Calculated properties

Si in Fd-3m, Si_i at the Lomer dislocation, Burgers vector 1/2⟨110⟩, line along ⟨110⟩, glide plane (001), core structure: 5/7 ring, one defect per 15.4 Å of line | HSE06 on r2SCAN geometries (remark: the same calculation in r2SCAN missed its lab check; the crystal between the cell's cores is strongly sheared) | defect–dislocation interaction energy at EF = Eg/2 above the VBM, attraction counted as positive, charge 0 at the core and +2 in bulk: 2.00 eV | segregation energy to the dislocation for charge state 0, sign chosen so that positive means attraction: 2.30 eV | segregation energy to the dislocation for charge state -1, sign chosen so that positive means attraction: 2.60 eV